Simulation summary

2H-WSe2 (P63/mmc) with V on 3.12% of the W sites (5.0×10²⁰ cm⁻³), bulk layered crystal, periodic array of neutral dopants, at the undoped r2SCAN+rVV10 lattice, no spin-orbit coupling
functional: LAK on r²SCAN+rVV10 geometries
remark: the same calculation in HSE06 missed its lab check
calculated carrier-induced bandgap shift at matched hole density (undoped host, uniform neutralising background): 0.001 eV

clean tungsten (110) surface, reaction HfCp2Me2 → Hf(C5H5)2Me* + Me* (HfCp2Me2 = bis(cyclopentadienyl)dimethylhafnium) at a full inhibitor layer of ethanol (bound by EtOH → C2H5O* + ½ H2; 6.7 per nm²), less one molecule per cell,, 1.48 nm² supercell, gas pressure 10 Pa
functional: transition-state theory on optB88-vdW//r²SCAN+rVV10
remark: not checked against measurements; an unconfirmed saddle; the reference layer relaxed to a lower form; with estimated vibrations
Arrhenius activation energy at 250 °C, relative to the adsorbed state: 2.19 eV
log10 of the surface reaction rate constant relative to the adsorbed state, k in s⁻¹, T = 250 °C: -11.1
log₁₀ of the forward reaction rate per surface site (s⁻¹) at 250 °C, back reaction ignored: -18.2

Si(100)-(2×1):H with H–Si–Si–H dimers, C atom (in C3H7Cl2Si; bonded to 3 H and C) of the adsorbed product of the step Si-H* + Si(nPr)Cl3 → Si-Si(nPr)Cl2* + HCl, coverage = 0.85/nm2
functional: r²SCAN on r²SCAN+rVV10 geometries
remark: the product may have lower forms
Bader effective charge of carbon in the ground state: -0.05 e
Bader charge on core-ionised C, counting the hole's positive charge: -1.14 e
adsorbate's uptake of Bader electrons in response to core ionisation (overstates the charge transfer): 0.23

clean copper (111) surface, reaction [C2F3O2]* + HfCl4 → Cl* + [C2F3O2]HfCl3* at a full inhibitor layer of CF3COOH (bound by CF3COOH → C2O2F3* + ½ H2; 6.1 per nm²), 1.48 nm² supercell, gas pressure 10 Pa
functional: transition-state theory on optB88-vdW//r²SCAN+rVV10
remark: not checked against measurements; a chelated product may be lower; from a constrained structure, not a true saddle; the top may be a constrained point on the way into the layer; with estimated vibrations
log₁₀ of the net reaction rate per surface site (s⁻¹) at 150 °C, side reactions ignored: -15.8
log₁₀ of the net reaction rate per surface site (s⁻¹) at 250 °C, side reactions ignored: -12.7
log₁₀ of the net reaction rate per surface site (s⁻¹) at 350 °C, side reactions ignored: -10.7

wurtzite AlN with Yb on 16.7% of the cation sites, stress-free, one quasi-random Al40Yb8N48 cell
functional: PBEsol
static dielectric tensor component ε11 = ε22 at constant strain (3 ∥ c): 9.19
static dielectric constant along c at fixed strain: 11.53

orthorhombic Pca2₁ HfO2, (011) orientation, +2% biaxial strain, uniform P reversal, SA pathway (O across the cation planes) via Pbcm
functional: r²SCAN+rVV10
remark: not checked against measurements
barrier height for polarization switching: 164.4 meV per formula unit
half of the polarisation reversal 2P_s along the c-axis: 71.4 μC cm⁻²
Ps along the film normal: 49.4 μC cm⁻²

(100)-oriented TiO2/ZrO2 superlattice in the rutile structure, 2 and 1 cation planes in turn, stress-free, space group Pnn2, the ideal rutile cell's axes
functional: PBEsol on r²SCAN+rVV10 geometries
remark: this method missed its lab check; the rutile cell can't hold a distortion that may lower it
ε∞,aa: 6.32
ε^∞_bb: 6.38
high-frequency relative permittivity parallel to the c axis: 6.87

H2O2 + Si(OH)3(OGe(OH)3) → Ge(OH)3(OOH) + Si(OH)4 (in water), 1 M undissociated species in pure water, implicit solvent only
functional: ωB97M-V/SMD//B3LYP-D4
remark: checked against only a few measurements
ΔG at 25 °C: 16.7 kJ/mol
reaction energy (electronic, no ZPE or thermal corrections): 27.1 kJ/mol

gaseous RuH2F2, name: difluorodihydridoruthenium
functional: B2GP-PLYP-D3(BJ)//ωB97X-D3(BJ)
remark: not checked against measurements
vertical ionization potential: 10.85 eV
adiabatic ionisation energy to the rearranged cation: 9.06 eV
vertical electron affinity EA_v: 1.46 eV
EA (adiabatic): 1.94 eV
vertical detachment energy of the anion: 2.46 eV

magnesium monoxide (space group Fm-3m, cubic), B dopant on a Mg site next to a missing O atom, global-minimum configuration found for each charge state
functional: HSE06
remark: not checked against measurements
ε(+/2+) − Ev: 3.86 eV
linear pressure coefficient of ε(+2/+1) − E_VBM: -16 meV/GPa
pressure coefficient of EC − ε(+2/+1): 80 meV/GPa

CCN(ads) → C2(ads) + N(ads) on Al-terminated RuAl(100)
functional: harmonic transition-state theory on optB88-vdW//rev-vdW-DF2
remark: the same calculation in rev-vdW-DF2 missed its lab check on barriers; a much lower path may exist
log10 of the rate constant of the forward reaction in s⁻¹ at 200 °C: -11.9
log10 of the rate constant of the forward reaction in s⁻¹ at 300 °C: -7.6
log10 of the rate constant of the forward reaction in s⁻¹ at 400 °C: -4.5
log10 of the site-normalized backward rate constant in s⁻¹ at unit coverages, 300 °C: -5.0

β-Si3N4(0001) with 6.0 OH and 6.0 NH per nm², reaction O-H* + Hf(MeCp)2Me(OMe) → O-Hf(MeCp)2(OMe)* + CH4 (Hf(MeCp)2Me(OMe) = methoxo(methyl)bis(methylcyclopentadienyl)hafnium), 1.50 nm² cell
functional: rev-vdW-DF2//r²SCAN+rVV10
remark: r2SCAN+rVV10 missed its lab check on barriers; a lower path may exist; the slab has a lower form
energy barrier with respect to the adsorbed state: 0.82 eV
energy of the transition state with respect to the separated reactants: -0.15 eV

first transition state in the aqueous cleavage of the Si-Si bond of SiHF2-SiH3 (a cluster model of silicon) by water, 3 further explicit waters, in pure water, associative path; at this point: Si-O forms and 2 H transfers
functional: B3LYP-D4/C-PCM
Si–Si_LG distance (LG: leaving group): 2.359 Å
magnitude of the imaginary wavenumber: 498 cm^-1
length of the partially formed Si-O bond: 1.819 Å
angle θ between the incipient bond and the bond to the leaving group (LG): 92 °

α-tin(II) oxide, Si dopant on an O site
functional: DD-RSH-CAM
distance between Si and its nearest neighbor O in the 0 charge state: 1.74 Å
Si off-site displacement, q = 0: 0.85 Å
distance between Si and its nearest neighbor Sn in the -2 charge state: 2.55 Å
Si off-site displacement, q = -2: 0.06 Å

α-quartz SiO2 (space group P3221), P on Si's site next to interstitial H, charge 0, C1 symmetry, local vibrational mode: the 3rd highest of 6, a bend or wag of H across its bond to P
functional: r2SCAN
remark: may lie within the host's longitudinal optical band
change in harmonic vibrational frequency on ¹⁸O labelling of one ¹⁶O lying 1.60 Å from the P of the defect: -4.6 cm^-1

bare W(110) versus amorphous SiO2 with 4.1 OH per nm², initial uptake of isopropoxodimethylaluminium after the inhibitor acetic acid (100 Pa; a layer with a one-molecule gap in each cell wherever it stays), precursor at 10 Pa
functional: transition-state theory on r²SCAN+rVV10 (no better than guessing on published processes)
remark: this method missed its lab check on sticking probabilities; first steps on ideal surfaces, not a film's selectivity; one patch of a glass that a learned potential made; the reference surface relaxed to a lower form; the slab has a lower form; this approach missed its lab check on selectivity; uptake on W(110) is rough
log10(R_W(110)/R_SiO2) for uptake at 150 °C: -17.0
log10(R_W(110)/R_SiO2) for uptake at 250 °C: -15.1

dissociation of IrH2F2⁻ into IrHF2 and H⁻ in the gas phase
functional: ωB97M-V//ωB97X-D3(BJ)
remark: not checked against measurements
ΔE_diss(0 K): 4.13 eV

gas-phase reaction ZrI → Zr + I
functional: a collision-limit estimate on ωB97M(2)//PBE0-D3(BJ)
remark: not checked against measurements; spin-orbit coupling is treated only roughly; a ground state's spin is unsure
log₁₀ of the upper-bound high-pressure-limit rate coefficient in s⁻¹ at 200 °C: -20.3
log₁₀ of the upper-bound high-pressure-limit rate coefficient in s⁻¹ at 300 °C: -14.3
log₁₀ of the upper-bound high-pressure-limit rate coefficient in s⁻¹ at 400 °C: -10.0

the reaction SiHN(CH3)2* → SiN(CH3)2* + H* on Si-terminated TiSi(210) (axes b < c < a)
functional: harmonic transition-state theory on r²SCAN+rVV10//rev-vdW-DF2
remark: the same calculation in rev-vdW-DF2 missed its lab check on barriers
log10 of the rate constant of the forward reaction in s⁻¹ at 200 °C: 7.3
log10 of the rate constant of the forward reaction in s⁻¹ at 300 °C: 8.3
log10 of the rate constant of the forward reaction in s⁻¹ at 400 °C: 9.1
log10 of the site-normalized backward rate constant in s⁻¹ at unit coverages, 300 °C: 10.1

subsurface P_i in CoSi2(111) (Si termination), energetically most favourable site up to 2.58 Å into the slab, at 2.0 P atoms per square nanometre
functional: rev-vdW-DF2
remark: metastable, as a structure with a displaced host atom lies over 1 eV lower
P z-coordinate relative to the top atoms of the clean slab (positive towards vacuum): -1.93 Å
shortest d(P–Si): 2.18 Å
shortest d(P–Co): 2.26 Å
net Bader charge of P: -0.89 e

AlH2Cl* → AlHCl* + H* on Ru(0001)
functional: RPBE//rev-vdW-DF2
remark: this method puts whole depositions too far uphill
surface reaction energy ΔE, each adsorbate in its own cell: -0.04 eV

CH3O* → CH3* + O* on Ir(211)
functional: RPBE//rev-vdW-DF2
remark: not checked against measurements
surface reaction energy ΔE, each adsorbate in its own cell: -0.71 eV

slab model of the monoclinic ZrO2 (-111) surface (P21/c, free-standing, 2 cation layers), F substituted for O at 2 F per O, 4 O replaced per 44 Å² on each face
functional: r²SCAN+rVV10
remark: not checked against measurements; it may have no barrier to the lower form; only metastable
⟨M–O⟩ bond length of 3-coordinated O at the lower-vacuum-level termination: 2.12 Å
average Bader charge QB of oxygen with 3 neighbouring cations at the face where the vacuum level is lower: -1.29 e
⟨M–O⟩ bond length of 4-coordinated O at the lower-vacuum-level termination: 2.20 Å
average Bader charge QB of oxygen with 4 neighbouring cations at the face where the vacuum level is lower: -1.34 e

gaseous Zr(NH2)3, name: triamidozirconium
functional: ωB97M-V without VV10//ωB97X-D3(BJ)
remark: not checked against measurements
isotropic static electronic polarizability: 12.7 Å^3

NiAs-type CuSn
functional: PBEsol
remark: not checked against measurements
a-axis Drude plasma energy squared: 72.7 eV²
c-axis Drude plasma energy squared: 57.6 eV²

an isolated pair of neutral B and W atoms, lowest electronic state found, spin-unrestricted
functional: scalar-relativistic r²SCAN
twice the total spin projection (2S_z) at 1 Å: 3
twice the total spin projection (2S_z) at 1.1 Å: 3
twice the total spin projection (2S_z) at 1.2 Å: 3
twice the total spin projection (2S_z) at 1.6 Å: 3
twice the total spin projection (2S_z) at 1.8 Å: 3

titanium trialuminide (space group I4/mmm, tetragonal), one B atom captured by the Ti monovacancy, B surrounded by 5 Al and 3 Ti, with matrix Al pushed off the lattice sites
functional: r²SCAN+rVV10 on rescaled r²SCAN geometries
remark: not checked against measurements; a site further from the vacancy may bind it more
binding energy Eb between the vacancy and the B interstitial (zero-point vibrations omitted, positive if binding is favourable): 0.13 eV
zero-point-corrected vacancy binding energy E_bind of interstitial B (ZPE from r2SCAN, positive when binding is favorable): 0.16 eV

Y substituting for Hf paired with an O vacancy at the 180° domain wall on (010) in polar orthorhombic (Pca2₁) HfO2, with tetragonal displacements inverted across the wall and no slip of the polar layers, giving local Pbca order, defect associate of charge +1 occupying (0, 0, 0) and (0.25, -0.25, -0.25) in reduced coordinates of the nonpolar parent, 3-fold coordinated oxygen site, 53 Å² of wall per associate
functional: PBEsol on r²SCAN+rVV10 geometries
remark: not checked against measurements; uncorrected for its images' field, which can attract the wall
binding energy of the defect to the domain wall, positive for attraction: 0.005 eV
abs(ΔE) between the two domains: 0.196 eV

gas-phase protolysis Si(CH3)3(N(CH3)2) + HCOOH → Si(CH3)2(N(CH3)2)(OCHO) + CH4
functional: ωB97X-D3(BJ)
reacting Si-C bond length in reactant 1: 1.87 Å
first-reactant Mayer bond order for the Si–C bond that undergoes reaction: 1.13
Hirshfeld charge of Si in the first reactant: 0.41 e
bond distance d(H–O) (reactant 2, reacting bond): 0.97 Å
H-O Mayer BO (reacting bond, reactant 2): 0.95

amorphous In-Ga-Zn-O (In:Ga:Zn = 1:1:2), O atom (bonded to 1 Ga and 2 Zn; 2.82 Å from the defect) at an O vacancy holding two H (charge 0; as two H on metals; the missing O was bonded to 2 In and 2 Zn; nearest metals Zn at 2.1 Å, Zn at 2.2 Å, In at 2.2 Å, In at 2.5 Å and Zn at 3.5 Å)
functional: r2SCAN
remark: not checked against measurements; a learned potential made the glass; with the core hole its sign may differ
O 1s binding energy shift in the initial-state approximation, relative to the O mean in the pristine film: -0.29 eV
O 1s binding energy shift without final-state effects, relative to the same atom in the absence of the defect: -0.01 eV

gas-phase reaction RuO4 + Si(CH3)(OSiH3)3 → RuO3(OSi(OSiH3)3)(CH3), second reactant: a molecular model of a methyl; surface modeled: a low-k organosilicate
functional: PW6B95-D3(BJ)//ωB97X-D3(BJ)
remark: not checked against measurements; spin-contaminated
activation enthalpy ΔH‡ at 298 K for the singlet pathway from isolated reactants: 222.0 kJ/mol

Mg_Rh defect 5.2 Å below the Rh(110) surface
functional: rev-vdW-DF2
remark: this method missed its lab check on pure metals
Mg_Rh defect formation energy with chemical potentials from solid Mg and solid Rh: -0.79 eV